Simulation summary

[ωB97M-V//ωB97X-D3(BJ)] gaseous MoCp2⁺, cation of: bis(cyclopentadienyl)molybdenum: ground-state spin multiplicity = 4
[r2SCAN+rVV10] EtOH adsorbed on hydroxylated bixbyite In2O3(111), with 3.4 bridging OH per nm², coverage 0.56 per nm², intact (remark: not checked against measurements): adsorption energy (negative if bound) = -1.30 eV
[LAK on r2SCAN geometries] a-InGaZnO4 (cooling rate 3 K/ps), O atom (bonded to 2 In, 1 Ga and 1 Zn; 3.17 Å from the defect) at an O vacancy holding one H (charge -1; as H on metal; the missing O was bonded to 3 In; nearest metals In at 1.6 Å, In at 2.1 Å, In at 2.2 Å, Ga at 2.9 Å and Ga at 3.5 Å) (remark: such values missed their lab check; a learned potential made the glass; metals trap two of the electrons, and in HSE06 such forms are almost never as stable as charge +1; the sign means little, as η is near 1): quadrupole coupling C_Q of ¹⁷O = -1.49 MHz
[HSE06] monoclinic HfO2, F-F pair (F_O–F_i), charge -1, spin 1/2, on the O site with 3 Hf at a mean 2.08 Å, about C1 symmetry, nucleus: Hf with 7 O at 2.07 to 2.30 Å, 3.27 Å from the atom with the most spin (remark: hardly checked against measurements for such a metal; the orbital term is left out, and may be large; the isotropic part lacks core polarization): isotropic ¹⁷⁷Hf hyperfine coupling a = -16.0 MHz, axial ¹⁷⁷Hf hyperfine coupling b (A∥ = a + 2b) = 5.14 MHz
[RPBE//rev-vdW-DF2] the reaction CHNH2* → CHNH* + H* on Ni/Si-terminated NiSi(111): activation barrier from the adsorbed reactant = 1.06 eV
[r2SCAN] CuAu-I GaAlAs2, substitutional Er impurity at the Al site (Er_Al), an ordered alloy: Bader charge of the Er atom (defect charge 0) = 1.70 e
[r2SCAN+rVV10] compacted amorphous SiO2, one N2 molecule, at one cell's lowest site, centred 2.56 Å from the nearest atom of the undisturbed glass, closest contact N to O 2.74 Å, at rest (remark: the glass is a bond-switching model): Bader charge of the molecule = -0.02 e, bond length in the molecule = 1.112 Å, largest displacement of an atom of the glass = 0.23 Å, strain energy of the glass = 0.08 eV
[rev-vdW-DF2] antiparallel bilayer of CdI2-type CaCl2 on InSe in AbbA BaC stacking, sites lettered from the bottom, anions in capitals, strained to a common lattice (remark: not checked against measurements): valence band maximum relative to the vacuum above = -6.090 eV, conduction band minimum relative to the vacuum above = -4.616 eV
[PBE0-D3(BJ)/SMD//B3LYP-D4] cleavage by aqueous H3PO4 of the Si-O bond of the Si(OH)2-O unit in cyclic Si(OH)2O(SiH2O)2 (a model cluster for strained SiO2), 3 further explicit waters, etchant at 1 mol/L, associative path (remark: this method missed its lab check): Gibbs energy of the reactant complex relative to the separated reactants (25 °C) = 10.4 kJ/mol, Gibbs energy of the first transition state relative to the separated reactants (Si-O forms, 25 °C) = 64.9 kJ/mol, Gibbs energy of the first intermediate relative to the separated reactants (adduct, 25 °C) = 47.6 kJ/mol, Gibbs energy of the second transition state relative to the separated reactants (H transfer, 25 °C) = 54.4 kJ/mol, Gibbs energy of the second intermediate relative to the separated reactants (adduct, 25 °C) = 49.5 kJ/mol, Gibbs energy of the third transition state relative to the separated reactants (Si-O breaks and 2 H transfers, 25 °C) = 69.3 kJ/mol
[r2SCAN + a Boltzmann size-effect model] LuNi2Si2 in I4/mmm, averaged over orientations, single crystal with fully diffuse surfaces (remark: not checked against measurements; its bulk resistivity comes from a calculation that missed its lab check): thin-film resistivity at 295 K (5 nm thick) = 28.0 μΩ cm, thin-film resistivity at 295 K (10 nm thick) = 22.8 μΩ cm, thin-film resistivity at 295 K (20 nm thick) = 20.0 μΩ cm, thin-film resistivity at 295 K (50 nm thick) = 18.4 μΩ cm
[r2SCAN+rVV10] Cu2O(100) with 5.6 bridging OH per 100 Å² (model for the native oxide on copper), reaction AlMe3 → C3H8Al* + H* (by C-H scission; AlMe3 = trimethylaluminium), 1.43 nm² cell (remark: not checked against measurements): reaction energy (from the separated reactants to the adsorbed products) = -1.03 eV
[transition-state theory on HSE06-D3(BJ)//r2SCAN+rVV10] hydroxylated monoclinic ZrO2(-111), with 4.5 bridging OH per nm², reaction Ru(PhEt)(Et-chd) → Ru(PhEt)* + Et-chd (Ru(PhEt)(Et-chd) = (1-ethyl-1,4-cyclohexadiene)(ethylbenzene)ruthenium), 1.33 nm² cell, gas at 10 Pa (remark: r2SCAN+rVV10 missed its lab check on sticking probabilities; a lower path may exist; a structure isn't fully relaxed; with estimated vibrations): Arrhenius activation energy of the reaction from the adsorbed state (250 °C) = 2.00 eV, log10 of the rate constant of the reaction from the adsorbed state in s⁻¹ (250 °C) = -6.5, log10 of the reverse rate constant in s⁻¹ (250 °C) = -0.5, log10 of the reaction probability per collision (250 °C) = -12.7
[HISS] near-interfacial V_O in an amorphous ZrO2/SiO2 bilayer, both layers amorphous, 0.3 Å into the amorphous ZrO2 from interface 1, at a site bonded to 1 Si + 1 Zr (remark: one site in one model; a lower structure may be missing; the same calculation in HSE06 missed its lab check): transition level above valence band of amorphous ZrO2 (+2/0) = 3.85 eV
[rev-vdW-DF2//r2SCAN+rVV10] atomic Cl adsorbed on InP(100)-(2×2), ending in P dimers with one H each, coverage 0.72 per nm² (remark: not checked against measurements; a self-trapped state could be lower; the gap nearly closes, so it's sensitive to the cell and method): adsorption energy (negative if bound) = -2.49 eV, adsorption energy (against half a free Cl2 molecule) = -1.08 eV
[LDA] anatase TiO2 with 4 In for Ti and 4 Ta for Ti in 8 formula units, lowest arrangement found, stress-free, space group P2/c, the ideal anatase cell's axes a ≤ b (remark: the same calculation in r2SCAN+rVV10 missed its lab check): soft-mode frequency along a = 215 cm-1, soft-mode frequency along b = 215 cm-1, soft-mode frequency along c = 275 cm-1, soft-mode share of the ionic permittivity along a = 0.12, soft-mode share of the ionic permittivity along b = 0.12, soft-mode share of the ionic permittivity along c = 0.11
[scalar-relativistic CCSD(T)] pair of neutral Y and Xe atoms in vacuum, lowest electronic state found, head-on collision, by centre-of-mass energy (remark: not checked against measurements): distance of closest approach (at 1 eV) = 2.690 Å, distance of closest approach (at 3 eV) = 2.358 Å, distance of closest approach (at 30 eV) = 1.654 Å, distance of closest approach (at 100 eV) = 1.290 Å, distance of closest approach (at 300 eV) = 0.978 Å, distance of closest approach (at 1000 eV) = 0.708 Å
[RPBE//rev-vdW-DF2] SiHCl3 on the Si-terminated C49-TiSi2(021) surface (a < c < b) (remark: the same calculation in rev-vdW-DF2 missed its lab check): adsorption energy (negative if bound) = 0.19 eV, formation energy (against HCl(g), SiH4(g) and H2(g)) = -1.95 eV
[r2SCAN+rVV10] (0001) face of SiC (4H polytype) in which every outermost silicon atom carries one hydrogen atom, surface Si atom (bonded to 3 C, and to Hf of the adsorbate; 0.2 Å above the adsorbate-free surface's top heavy atom) beside the adsorbed product of the step Si-H* + Hf(NMe2)4 → Si-Hf(NMe2)3* + HNMe2, coverage 1.02 per nm² (remark: the product may have lower forms): bond length Si-C = 1.93 Å, bond length Si-Hf (to the adsorbate) = 2.92 Å
[r2SCAN] TiB2 (titanium boride) in P6/mmm, #191, substitutional Ag impurity at the B site (Ag_B): Bader charge of Ag = -1.08 e, magnetic moment of Ag = 0.0 μB, relaxation volume = 17.0 Å³, shortest Ag-B distance = 2.00 Å, shortest Ag-Ti distance = 2.50 Å
[transition-state theory on HSE06-D3(BJ)//r2SCAN+rVV10] non-crystalline Al2O3 with 7.2 surface OH groups per square nanometer, reaction O-[C4H12NSi]* + HfCl4 → O-HfCl3* + [C4H12NSi]Cl at a full inhibitor layer of bis(dimethylamino)dimethylsilane (bound by SiMe2(NMe2)2 + H* → SiC4H12N* + C2H7N; 1.8 per nm²), less one molecule per cell,, 1.11 nm² cell, gas at 10 Pa (remark: not checked against measurements; an unconfirmed saddle; one patch of a glass that a learned potential made; the slab has a lower form; with estimated vibrations): log10 of the net rate per site in s⁻¹, ignoring competing reactions (150 °C) = -20.2, log10 of the net rate per site in s⁻¹, ignoring competing reactions (250 °C) = -13.8, log10 of the net rate per site in s⁻¹, ignoring competing reactions (350 °C) = -9.5
[ωB97M-V//ωB97X-D3(BJ)] gas-phase reaction Al(CH3)3 + Si(OCH3)(OSiH3)3 → Al(OSi(OSiH3)3)(CH3)2 + C2H6, second reactant: a molecular model of a methoxy group; surface modeled: silica: Eckart tunneling factor at the highest transition state (100 °C) = 1.4, Eckart tunneling factor at the highest transition state (200 °C) = 1.2, Eckart tunneling factor at the highest transition state (300 °C) = 1.1, Eckart tunneling factor at the highest transition state (400 °C) = 1.1
[r2SCAN+rVV10] hydrogen-terminated Si(111) surface, reaction Si3H8(g) + H* → Si2H5* + SiH4(g) (exchange with a surface group; the molecule's Si atom gives one of its own H atoms to the leaving group, and takes the surface's) at a surface Si atom, 1.15 nm² cell (remark: its k-points omit Γ, so the gap may be too wide): calculated gap of the thin slab with its surface states (before the step) = 1.26 eV, calculated gap of the thin slab with its surface states (after the step, with any gaseous product gone) = 1.26 eV
[RPBE//r2SCAN+rVV10] Si0.5Ge0.5(100)-(2×1), each dimer atom carrying one H, after 0.8 HCl per nm² have adsorbed, reaction HCl(g) → HCl(surface, split or whole), 1.23 nm² cell (remark: r2SCAN+rVV10 missed its lab check on metals; a rebuilt layer, which a real surface needn't reach; one random arrangement of the alloy): mean reaction energy (from zero up to this coverage) = -0.49 eV
[ωB97M-V/SMD//B3LYP-D4] Si-H bond oxidation by H2O2 in water (SiGe cluster model Si(GeH3)(OH)2-H), 3 further explicit waters, etchant at 1 mol/L, an alternative to the lowest path found, multistep oxidation (remark: this method missed its lab check; probably too high, as this functional overestimates saddles with a long O-O bond): Gibbs energy barrier at 25 °C (largest rise from the reactants or any minimum reached first) = 127.3 kJ/mol